First-principles data

Task: estimate the phonons alone in PBEsol, at 300 K result for LaZn2Ga2 [I4/mmm].
Answer: electron mean free path at 300 K 9.4 nm

Q: What does phonons alone in PBEsol, at 300 K give for RaPtSb [P-6m2]?
A: The electron mean free path at 300 K is 3.4 nm.

Q: What does phonons alone in PBEsol, at 300 K give for NbH [Cccm]?
A: The electron mean free path at 300 K is 13.2 nm.

Q: What does phonons alone in PBEsol, at 300 K give for YAl2Si2 [P-3m1]?
A: The electron mean free path at 300 K is 12.5 nm.

Q: What does phonons alone in PBEsol, at 300 K give for ScCu2Si2 [I4/mmm]?
A: The electron mean free path at 300 K is 19.3 nm.

Q: What does phonons alone in PBEsol, at 300 K give for PdAu2Hg [P4/mmm]?
A: The electron mean free path at 300 K is 34.9 nm.

Task: estimate the phonons alone in PBEsol, at 300 K result for CaMg2Au4 [I4/mmm].
Answer: electron mean free path at 300 K 16.9 nm

Task: estimate the phonons alone in PBEsol, at 300 K result for MoSi2-type Ti2Zn.
Answer: electron mean free path at 300 K 2.4 nm